Computed values

At the DFT (LDA) level, Bi_Te (site 2 of 2) in trigonal SnSTe [P3m1] (1/8 substitution) shows a density of states N(E) averaged over approximately EF ± 0.4 eV of 0.443 states/eV per atom.
According to DFT-PBEsol, the FeB-type YNi(001) surface [Pnma] (5.4 Å thick layer) has a density of states N(E) averaged over approximately EF ± 0.2 eV of 0.584 states/eV per atom.